Task: estimate the B2GP-PLYP-D3(BJ)//ωB97X-D3(BJ) result for the gas-phase dissociative electron attachment e⁻ + GeCl3(OtBu) → GeCl2(OtBu)⁻ + Cl (remark: not checked against measurements).
Answer: thermochemical threshold at 0 K 0.47 eV

Task: estimate the HSE06 result for vacancy-assisted diffusion of substitutional Sc on Al sites in alpha-aluminium oxide (space group R3̄c) (path: the lowest for long-range travel, charge -3) (remark: a rival form or path lies close; not checked against measurements).
Answer: pressure derivative of the migration barrier, dE_m/dP 4.9 Å3, biaxial strain sensitivity of the activation energy for migration, (001) plane, tension positive -94 meV/%, (∂Em/∂ε)_min over orientations, uniaxial stress along [100], tension positive -115 meV/% and maximum strain derivative of the migration barrier over orientations, uniaxial stress along [100] (tensile strain positive) 46 meV/%

Q: What does PBEsol on HSE06 geometries give for the V_Zn–Mg_Zn complex in ZnO (zinc(II) oxide) (charge +1, spin 3/2, about Cs symmetry, nucleus: Mg with 4 O at 1.92 to 1.98 Å, part of the defect, 4.74 Å from the atom with the most spin)?
A: The magnesium-25 quadrupole coupling constant eQV_zz/h is -4.17 MHz and the N↑ − N↓ in the atom's Voronoi cell is 0.000 electrons.

Task: estimate the HSE06 (relaxed in HSE06) result for the molecular N₂ interstitial defect in amorphous InGaO (In/Ga = 1/1) (site: beside a void, form at q = 0: N₂ molecule, metal bonds: none on either N, EC − EF = 0 eV, reference: N₂(g)) (remark: a learned potential made the glass; not checked against measurements; without dispersion; one site in one model).
Answer: defect formation energy, q = 0 1.54 eV

Q: What does r2SCAN+rVV10 give for tricarbonyl(cycloheptatriene)molybdenum adsorbed on a full inhibitor layer of trimethoxy(propyl)silane (bound by Si(nPr)(OMe)3 → SiC5H13O2* + CH2O* + ½ H2; 2.0 per nm²) on bare Mo(110) slab (1.54 nm² periodic slab model) (remark: not checked against measurements; it binds more strongly between the inhibitors)?
A: The molecular adsorption energy (negative if bound) is -0.78 eV.

Task: estimate the r2SCAN-D4//ωB97X-D3(BJ) result for the gas-phase electron-impact dissociative ionization e + SOCl₂ → SCl₂⁺ + O + 2e (remark: not checked against measurements).
Answer: thermochemical threshold at 0 K 13.87 eV

Task: estimate the r2SCAN ΔSCF on r2SCAN+rVV10 geometries result for a C atom (bonded to 3 H and Al; one of 2 alike) of intact adsorbed AlMe2(OiPr) on non-crystalline InGaZnO₄ carrying 6.9 OH per nm² of surface (0.86 nm⁻² coverage) (remark: its lab check passed, but had no case like this; one small patch, and a learned potential made the glass; the surface is metastable, as it has a lower form; a bond of the surface opens).
Answer: carbon 1s ionisation energy referred to the adsorbate-free surface's vacuum level after calibration against a single measured line 288.06 eV

Q: What does rev-vdW-DF2//r2SCAN+rVV10 give for the reaction Ru(PhEt)(Et-chd) → Ru(PhEt)* + Et-chd* (Ru(PhEt)(Et-chd) = (1-ethyl-1,4-cyclohexadiene)(ethylbenzene)ruthenium) at a full inhibitor layer of pyridine (bound by pyridine → pyridine*; 2.5 per nm²) on bare Ru(0001) slab (1.57 nm² periodic slab model) (remark: not checked against measurements; from a constrained structure, not a true saddle; its electronic state is in doubt; the inhibitors move aside, over an unknown barrier)?
A: The TS energy relative to separated reactants is 4.12 eV, the Ea from the adsorbed state is 5.03 eV and the change in transition-state energy due to the inhibitor (inhibited − uninhibited, most favorable site on each) is 5.79 eV.

Task: estimate the HSE06 result for the V_Si–V_Ge complex in zinc-blende SiGe (an ordered alloy, charge -2, spin 1, about Cs symmetry, nucleus: Si with 4 Ge at 2.40 to 2.42 Å, 2.42 Å from the atom with the most spin, mean of 2 alike).
Answer: N↑ − N↓ in the atom's Voronoi cell 0.050 electrons, spin-up minus spin-down s occupation in the atom's PAW sphere 0.003 electrons, local p-channel spin population (PAW-sphere projection) 0.014 electrons and integrated d spin density inside the atomic PAW sphere 0.003 electrons

Q: What does RPBE on r2SCAN+rVV10 geometries give for a shorted capacitor of polar (Pca21) Hf0.5Zr0.5O2 (111) between Ru(0001) electrodes (6 cation planes thick, ordered alloy, at -2% biaxial strain, hcp Ru strained to fit the film, abrupt single-domain model, polarization counted from cubic fluorite) (remark: the same calculation in HSE06 missed its lab check)?
A: The n-type Schottky barrier with polarisation pointing away from the interface is 1.63 eV, the electron SBH at the interface on the head side of the polarization vector is 1.85 eV, the hole Schottky barrier height with polarization pointing away from the interface is 2.56 eV and the p-type Schottky barrier with polarisation pointing towards the interface is 2.35 eV.

Q: What does HSE06 (relaxed in HSE06) give for self-localized holes in the peroxide configuration (q = +2) in an amorphous Ga-Zn-O network with 5 Ga to every 1 Zn (on atoms within a few Å of an O site at the VBM, initially bonded to Ga (1.83 Å), Ga (1.84 Å) and Zn (2.01 Å)) (remark: a learned potential made the glass; not checked against measurements, and a related check on crystals missed; one site in one model; a lower form of another sort isn't counted)?
A: The effective electron correlation energy (U) is -1.21 eV.

Task: estimate the rev-vdW-DF2 result for Ti occupying a single Si vacancy 4.2 Å below the MnP-type RhSi(011) surface with Si termination (b < a < c setting) (remark: this method missed its lab check on pure metals).
Answer: energy to replace one silicon atom with titanium using the elemental solids as reservoirs 1.06 eV

Task: estimate the scalar-relativistic MP2 result for an isolated pair of neutral C and Kr atoms (lowest electronic state found, relative to the separate atoms) (remark: not checked against measurements).
Answer: pair potential V(r) at r = 0.4 Å 910.4 eV, pair potential V(r) at r = 0.45 Å 659.0 eV, pair potential V(r) at r = 0.5 Å 489.0 eV, pair potential V(r) at r = 0.6 Å 288.5 eV, pair potential V(r) at r = 0.7 Å 180.6 eV and pair potential V(r) at r = 0.8 Å 114.4 eV

Task: estimate the RPBE//rev-vdW-DF2 result for the reaction SiCl2OC(CH3)(CHC(CH3)(O))* → acac* + SiCl2* on Si-terminated NiSi2(111) (acac: acetylacetonate) (remark: not checked against measurements).
Answer: reaction energy with each species adsorbed separately 0.52 eV

Task: estimate the r2SCAN+rVV10 result for wz-GaN with a cation-site Sc concentration of 8.33% (uniform switching path through layered-hexagonal, (0001) film, ε_biax = -2%, one quasirandom Ga₄₄Sc₄N₄₈ cell).
Answer: saddle-point volume per cation site 23.18 Å3, saddle-point c/a ratio 1.727 and computed energy band gap (at the transition state) 2.52 eV

Task: estimate the B2GP-PLYP-D3(BJ)//ωB97X-D3(BJ) result for the gas-phase dissociation Mo(EtCp)H2 → MoH2 + EtCp (remark: not checked against measurements).
Answer: dissociation energy at 0 K 3.67 eV

Task: estimate the RPBE on r2SCAN geometries result for a Pd_Ni center in NiAl (nickel monoaluminide) (space group Pm3̄m) (rich limits from the elemental reference phases or the onset of spontaneous vacancy formation, neglecting secondary compound phases) (remark: not checked against measurements).
Answer: solution energy of Pd under Ni-rich conditions, relative to bulk Pd -0.21 eV and solution energy of Pd under Al-rich conditions, relative to bulk Pd -1.25 eV

Task: estimate the ωB97M-V without VV10//ωB97X-D3(BJ) result for gaseous BMe2Et (name: ethyldimethylborane) (remark: not checked against measurements).
Answer: electronic contribution to the mean static polarizability 9.87 Å3

Task: estimate the r2SCAN+rVV10 result for one H2O molecule in vitreous Si₂N₂O (TS geometry, bottleneck site of one supercell, within a ring formed by 7 Si, 5 N and 2 O atoms, centred 1.89 Å from the closest atom of the undistorted network, shortest contact H···O = 1.29 Å) (remark: a learned potential made the glass; for the intact gas, which may also react with the glass).
Answer: Bader charge q_mol of the molecule -0.16 e, max. bond length (molecule) 1.030 Å, maximum atomic displacement of the glass 0.48 Å and ΔE_strain of the amorphous host 2.59 eV

Task: estimate the r2SCAN-D4/SMD//B3LYP-D4 with no outer waters result for the aqueous equilibrium [NbO(OH)4(H2O)]⁻ + HF ⇌ [NbOF(OH)3(H2O)]⁻ + H2O (remark: not checked against measurements, and ωB97M-V/SMD's mean absolute error on binding constants is 8.1 log units).
Answer: log10(Keq) at T = 25 °C 12.0

Q: What does ωB97M-V//ωB97X-D3(BJ) give for gaseous Si(CH2Ph)F3 (name: (benzyl)trifluorosilane) (remark: the ion is at best metastable)?
A: The excess-electron orbital RMS radius (optimised anion) is 2.1 Å.

Task: estimate the r2SCAN ΔSCF result for an Al atom (bonded to 6 O at 1.88 to 2.05 Å; 3.9 Å into the amorphous Al2O3 from the electrode's outer plane) in a stack of TaN(001)/a-Al₂O₃/TaN(001) stack with 4.8 extra O atoms per nm² (remark: atoms' shifts narrowly missed their lab check; one small model of the interface; the stack has a lower, rebuilt form; the oxide's binding energies are probably too high).
Answer: Fermi-level-referenced Al 2p binding energy (calibrated with one measured line) 75.63 eV

Q: What does BEEF-vdW on rev-vdW-DF2 geometries give for an ordered monolayer of the phosphonic acid C11H25O4P (R-PO(OH)2 → RPO3H* + H*, R = 11-hydroxyundecyl, H* on a surface anion) on pristine m-HfO₂(001) (remark: not checked against measurements; a small difference, which magnifies errors; at one density or more, includes a rearrangement of the surface; at one density or more, protons moved, so the layer isn't quite the equation's product)?
A: The incremental reaction energy per added molecule (2.53 → 3.79 nm⁻², negative if exothermic) is -3.0 eV.

Task: estimate the transition-state theory on r2SCAN-D4//PBE0-D3(BJ) result for the gas-phase reaction SiH3(NSi2H6) + NH3 → SiH2(NH2)(NSi2H6) + H2 (NSi2H6: disilylamido) (remark: not checked against measurements; the barrier from the reactants' complex may be much higher).
Answer: base-10 logarithm of the per-molecule reaction rate in s⁻¹ at 200 °C and p(co-reactant) = 100 Pa -11.9, base-10 logarithm of the per-molecule reaction rate in s⁻¹ at 300 °C and p(co-reactant) = 100 Pa -9.4 and base-10 logarithm of the per-molecule reaction rate in s⁻¹ at 400 °C and p(co-reactant) = 100 Pa -7.7

Q: What does ωB97M-V/C-PCM//B3LYP-D4 give for the aqueous cleavage of the Mo-O bond of MoO2(OH)-OMoO2OH (a cluster model of MoO3) by HF2⁻ (3 further explicit waters, etchant at 1 mol/L, a path on which the metal first binds the new group) (remark: this method missed its lab check; rough, as its top isn't a saddle; the metal has fewer neighbors than in many solids, so may react far more easily than its film; the metal may hold too few waters; ωB97M-V's barriers on metals are below measured ones; forms with a further bridge, which can be much lower, were left out)?
A: The maximum Gibbs energy rise from the reactants or any minimum to a later transition state at 25 °C is 57.3 kJ/mol and the log10(k_Eyring/s⁻¹) per bond at 25 °C with 1 mol/L etchant is 2.8.

Q: What does RPBE give for an Ag_Al center in B2 ruthenium monoaluminide (space group Pm3̄m) (remark: not checked against measurements)?
A: The Ω_rel is 4.8 Å3, the biaxial strain coefficient of the formation energy, (001) plane, tensile strain positive is -62 meV/% and the slope of defect formation energy vs. axial tensile strain, uniaxial stress in the [100] direction is -21 meV/%.

Q: What does PBEsol ΔSCF on r2SCAN+rVV10 geometries give for an O atom (in CO; bonded to C; one of 2 alike) of reacted Cr(CO)6 (split into C4CrO4 (on Ir) and 2 × CO (on Ir)) on Ir(111) (clean surface) (0.98 nm⁻² coverage) (remark: its lab check passed, but had no case like this; other products may be lower)?
A: The O 1s XPS peak position on a Fermi-referenced binding-energy scale calibrated with one measured line is 532.11 eV.

Task: estimate the PBEsol result for co-substituted antipolar Pbca-HfO₂ with Al at a cation fraction of 6.25% and F at an anion fraction of 3.12% (zero pressure, one Hf₃₀Al₂O₆₂F₂ SQS) (remark: not checked against measurements).
Answer: shortest pseudocubic lattice parameter 4.980 Å, middle pseudocubic lattice parameter 5.039 Å and longest pseudocubic lattice constant 5.187 Å

Task: estimate the a collision-limit estimate on ωB97M(2)//PBE0-D3(BJ) result for the gas-phase reaction La(hmds)3 → La(hmds)2 + hmds (hmds: bis(trimethylsilyl)amido) (remark: not checked against measurements).
Answer: log10 of an upper bound on the high-pressure rate constant in s⁻¹ at 200 °C -31.7, log10 of an upper bound on the high-pressure rate constant in s⁻¹ at 300 °C -22.2 and log10 of an upper bound on the high-pressure rate constant in s⁻¹ at 400 °C -15.5

Task: estimate the PBEsol on r2SCAN geometries result for vacancy-assisted Ru migration in Ta₂AlC (space group P6₃/mmc) (substitutional on the Al site, paired with V_Al) (remark: not checked against measurements; activation energies built on it missed their lab check).
Answer: migration barrier within the (001) plane 0.95 eV and maximum saddle-point energy of the dopant-moving jumps, with the lowest dopant–vacancy pair as zero 0.95 eV

Q: What does r2SCAN+rVV10//rev-vdW-DF2 give for the reaction Al(hfac)Cl2* → Al(hfac)Cl* + Cl* on Al-terminated θ-CuAl2(001) (hfac: hexafluoroacetylacetonate) (remark: the same calculation in rev-vdW-DF2 missed its lab check)?
A: The transition-state energy relative to the adsorbed reactant is 0.20 eV and the TS energy vs. gas-phase reactant is -2.51 eV.

Q: What does PBEsol give for the asymmetric 50.1° grain boundary (2 -3 0)/(-2 8 -7) (Σ39) in L12 Al3Sc (remark: not checked against measurements)?
A: The grain boundary energy (γgb) is 1.16 J/m².